- ruthenium dioxide (Pa$\bar{3}$, #205): DFT-r2SCAN formation energy per atom -1.12 eV per atom; vs measured: RuO2 (tetragonal, P42/mnm): formation enthalpy = -1.054 eV/atom (298 K)
- CuAlTeS (Cc, #9): r2SCAN+rVV10 splitting between the lowest and next conduction bands at the conduction band minimum 0.04 eV, minimum splitting between the top two valence bands near the VBM 0.17 eV, hole effective mass in the lightest direction 0.26 m_e, highest hole effective mass in any crystal direction 2.18 m_e, energy separation between the VBM and the opposite-spin valence band edge 0.00 eV, VB1–VB2 splitting at the VBM 0.26 eV